First-principles data

| Formula | Space group | Case | Method | Electron effective mass [electron masses] |
|---|---|---|---|---|
| Cd₃PbS₄ | R3m | - | r²SCAN | 0.31 |
| 4H-GeC | - | (0001) in-plane biaxial strain of +1% | GFN1-xTB (tight binding) | 0.34 |
| Y2GeSiO7 | Cm | +1% biaxial strain in the (010) plane, other dimensions held | PBE | 0.48 |
| anatase-type ZrO₂ | I4₁/amd | - | optB88-vdW | 0.63 |